DFT results

Calculations on the complex formed by vanadium on the silicon site and fluorine on the carbon site in 4H-carborundum (4H polytype, charge -1, spin 3/2, on the hexagonal site of Si and the quasi-cubic site of C, about Cs symmetry, nucleus: V with 1 F at 1.97 Å and 3 C at 2.04 to 2.13 Å, part of the defect and with the most spin) with DD-PBE0 on HSE06 geometries (remark: transition-metal guests' couplings missed their lab check; the orbital term is left out, and may be large) yield a ⁵¹V isotropic HFCC of -43.0 MHz and a b(⁵¹V) (A∥ = a + 2b) of 35.3 MHz.